First-principles data

[DD-RSH-CAM] zinc-blende ZnS in F-43m, interstitial C: distance from the C atom to its nearest neighbour, S (charge -2) = 1.76 Å
[r²SCAN] tungstenite (S₂W) in P6₃/mmc, no. 194, N_S-Hᵢ complex, 2H polytype, at the measured lattice, charge 0, C3v symmetry, local vibrational mode: the 2nd highest of 4, a bend or wag of H across its bond to N, 2-fold degenerate: share of the mode's kinetic energy (on the defect's H) = 0.89, share of the mode's kinetic energy (on the defect's N) = 0.11
[r²SCAN-D4/SMD//B3LYP-D4 with 12 explicit outer waters] the aqueous equilibrium [Ga(H2O)6]³⁺ + C6H8N3O2⁻ ⇌ [Ga(C6H8N3O2)(H2O)3]²⁺ + 3 H2O, ligand, in any protonation state: L-histidinate (remark: the same calculation in ωB97M-V/SMD missed its lab check; the method's mean absolute error on like measurements is 2.9 log units): log10 of the binding constant at 25 °C = 13.0
[DD-r²SCAN] cassiterite (O₂Sn), In_Sn defect, net spin 1 μB at charge 0 and 0 μB at charge -1 (remark: from an extrapolated curve; such values missed their lab check): relaxation energy (charge 0, from the geometry of charge -1) = 1.22 eV, Huang Rhys factor (charge 0, from the geometry of charge -1) = 39
[r²SCAN] monoclinic HfO2 in P21/c, Tc on Hf's site, charge +3: Bader charge of O (mean over 2 atoms 1.8 Å from the defect's centre) = -0.96 e, Bader charge of O (mean over 2 atoms 1.9 Å from the defect's centre) = -1.08 e, Bader charge of O (one atom 2.0 Å from the defect's centre) = -1.12 e, Bader charge of O (one atom 2.2 Å from the defect's centre) = -1.22 e, Bader charge of O (one atom 2.3 Å from the defect's centre) = -1.26 e, Bader charge of Hf (mean over 2 atoms 3.4 Å from the defect's centre) = 2.66 e
[RPBE] a single Cu adatom on Ta(110) with Ni in a quarter of its top layer (remark: not checked against measurements; the added element's arrangement is assumed): barrier for exchange with a surface atom = 0.761 eV
[HSE06] V_Al near the Al₂O₃/Al₀.₂₅Ga₀.₇₅N(0001) interface, 6.0 Å into the Al0.25Ga0.75N from interface 1, the Ga face, (0001), of Al0.25Ga0.75N against Al2O3, at a site bonded to 4 N, Fermi level at the VBM of Al0.25Ga0.75N, against fcc Al (remark: one site in one model; a hybrid's energy for a metal is a doubtful reference; not checked against measurements): formation energy (charge 0) = 9.76 eV, formation energy (charge -1) = 11.33 eV, formation energy (charge -2) = 13.37 eV, formation energy (charge -3) = 15.83 eV
[r²SCAN+rVV10] calcium-doped wurtzite ZnO (25% of cation sites), (0001) film at +3% biaxial strain, one quasi-random Zn36Ca12O48 cell, single domain (remark: not checked against measurements): elastic constant C11 = 169 GPa, elastic constant C12 = 109 GPa, elastic constant C13 = 94 GPa, elastic constant C33 = 116 GPa, elastic constant C44 = 45 GPa
[HSE06 (partly with r²SCAN force constants) + T-matrix and Boltzmann transport] ZnInGaO4 in R3m, Mn on In's site, ordered model, charge +1, 3 unpaired electrons, no free-carrier scattering, 1e20 defects/cm³ (remark: the same calculation in r2SCAN missed its lab check on dopants that give free carriers; the defect's scattering is probably a little low; leaves out scattering by the defect's spin or reorientation; the change in the bonds probably reaches beyond the atoms calculated; the real, disordered material conducts heat much less well): lattice thermal conductivity at 300 K (perpendicular to c) = 24.8 W/(m K), lattice thermal conductivity at 300 K (along c) = 16.5 W/(m K)
[r²SCAN+rVV10] Wulff shape of rutile (P42/mnm) GeO2, with water at a chemical potential of -1.0 eV from a free molecule's energy at 0 K, built from the faces (001), (100), (101), (110) (remark: not checked against measurements): area share of the (110) faces = 57 %, area share of the (101) faces = 41 %, area share of the (100) faces = 1 %, area share of the (001) faces = 1 %
[HSE06 ΔSCF on r²SCAN geometries] amorphous indium gallium zinc oxide with an atomic ratio of In:Ga:Zn = 3:2:1, nearest metal to an H on metal at an O vacancy holding two H (charge 0) (remark: not checked against measurements; a learned potential made the glass): core-level In 3d binding-energy shift (relative to its element's mean in the defect-free film, mean over 6 sites where that is In) = -0.09 eV, core-level In 3d binding-energy shift (relative to its element's mean in the defect-free film, lowest of 6 sites where that is In) = -0.74 eV, core-level In 3d binding-energy shift (relative to its element's mean in the defect-free film, highest of 6 sites where that is In) = 0.66 eV, scatter (1σ) of the core-level In 3d binding-energy shift (over 6 sites where that is In) = 0.47 eV
[RPBE on r²SCAN geometries] NbAl3 in I4/mmm, Cd on Al's site, the lowest of the inequivalent sites (remark: not checked against measurements): solution energy (against bulk Cd and bulk Al) = 1.23 eV
[r²SCAN+rVV10] Nb (110) surface, no adsorbates, etch step NF3(g) → 3 F (each on 3 Nb) + N (on 3 Nb) (NF3 breaking its N-F bond), 1.23 nm² cell: zero-point correction to the adsorption energy before reaction = -0.01 eV, zero-point correction to the reaction energy (from the separated reactants to the product) = -0.02 eV
[r²SCAN] V at the Rh/α-Al₂O₃ coincidence phase boundary, (111) plane of Rh against the Al-terminated (0001) plane of α-Al₂O₃, substituting on the most compressed Rh site, one solute atom per 0.75 nm², matched at 3:1 surface cells, rotated by 30°, Al2O3 strained by -2.2% and -2.2% (remark: not checked against measurements; an idealized interface, with no sites tried inside the Al2O3; the cell's two interfaces act on each other across the thin layer; the host has moments that may be an artifact): segregation energy from a substitutional site in bulk Rh (negative if bound) = 0.14 eV
[r²SCAN] amorphous In-Ga-Zn oxide (In:Ga:Zn = 1:1:2), 11 O atoms (those within 4 Å of the defect) at interstitial H (charge -1; as H on metal; nearest metals Zn at 1.8 Å, Zn at 1.8 Å, Zn at 2.5 Å, Zn at 2.7 Å and In at 3.0 Å) (remark: not checked against measurements; a learned potential made the glass; usually not the lowest form at this charge; without the cell's charged background, about 0.2 eV higher per unit of positive charge): mean initial-state O 1s binding-energy shift (relative to the same atoms without the defect) = -0.15 eV
[r²SCAN on r²SCAN+rVV10 geometries] amorphous Si4O5N2, reaction Si-O + HBr → Si-Br + H-O of one molecule with one Si-O bond, at one 1.62 Å bond picked for a low transition state, with the attacked Si bonded to 2 O and 2 N, and the leaving O to 2 Si at an angle of 132° to the bond (remark: the same calculation in r2SCAN+rVV10 missed its lab check on reaction energies; a learned potential made the glass; the attacked bond doesn't fully break): reaction energy (from the free gas and the empty glass, negative if favourable) = 0.52 eV
[DD-RSH-CAM] ordered Mg₀.₅Zn₀.₅Se in P4̄m2, no. 115, Bi_Zn defect, an ordered alloy: zero phonon line (hole capture at charge 0) = 2.65 eV, relaxation energy (hole capture at charge 0) = 0.83 eV, mean phonon energy (hole capture at charge 0) = 17 meV, lower bound on the Huang Rhys factor (hole capture at charge 0) = 47.6, classical barrier to nonradiative capture (hole capture at charge 0) = 1.01 eV, emission peak if radiative (hole capture at charge 0) = 1.83 eV
[HSE06] ordered Ga₀.₂₅Al₀.₇₅P in P4̄3m, no. 215, Ge_P defect, an ordered alloy (remark: not checked against measurements): highest stable charge = 1 e, lowest stable charge = -1 e
[HSE06 on r²SCAN geometries] amorphous In-Zn oxide (In:Zn = 1:5), O atom (neighbours Zn at 1.87 Å (which has 4 O), Zn at 1.89 Å (4 O), In at 2.02 Å (6 O); 2.35 Å from the defect) at an O vacancy holding two H (charge 0; as two H on metals; the missing O was bonded to 2 In and 2 Zn; nearest metals Zn at 2.1 Å, Zn at 2.1 Å, In at 2.2 Å, In at 2.8 Å and Zn at 3.2 Å) (remark: such values missed their lab check; a learned potential made the glass): quadrupole coupling C_Q of ¹⁷O = 4.71 MHz, field-gradient asymmetry η = 0.53
[ωB97M-V//ωB97X-D3(BJ)] gas-phase insertion pathway from B(CH₃)₃ + GeH₂ to CH₃B(CH₃)GeH₂CH₃: Eckart tunneling factor at the highest transition state (100 °C) = 1, Eckart tunneling factor at the highest transition state (200 °C) = 1, Eckart tunneling factor at the highest transition state (300 °C) = 1, Eckart tunneling factor at the highest transition state (400 °C) = 1
[TASK] near-interfacial In vacancy in the Al₂O₃/In₀.₅Ga₀.₅As(001) heterostructure (As-terminated substrate), 8.4 Å into the In0.5Ga0.5As from interface 2, the lower As-terminated (001) face of In0.5Ga0.5As against Al2O3, at a site bonded to 4 As (remark: one site in one model; a metastable level in HSE06; a broken-symmetry spin state; the same calculation in HSE06 missed its lab check): transition level above valence band of In0.5Ga0.5As (-1/-2) = 0.31 eV
[r²SCAN] polar orthorhombic (Pca21) HfO₂ with Ce on 12.5% of the cation sites, clamped to the polar phase's (111) plane at 0% biaxial strain, in its own lowest orientation, one quasi-random Hf28Ce4O64 cell (remark: not checked against measurements): energy relative to the polar Pca21 film = 0.0 meV per formula unit
[r²SCAN] H_O (one H on an O site) in amorphous In-W-Zn oxide with In:W:Zn = 3:1:2, mean over sites, Fermi level at the conduction band minimum, against ½O2 and ½H2 (remark: a learned potential made the glass; not checked against measurements; single trapped electrons weren't searched, and may be lower in hybrids; at some sites another trap is over 1 eV lower): formation energy (charge -1) = 4.00 eV
[optB88-vdW on rev-vdW-DF2 geometries] bare Pt(111), ordered monolayer of the sulfonic acid C8H18O3S (R-SO3H → RSO3* + ½ H2, R = octyl), 5 molecules per nm², 1 per cell (remark: not checked against measurements; includes a rearrangement of the surface): reaction energy per molecule (from the uncoated surface and the gas, negative if favourable) = -1.41 eV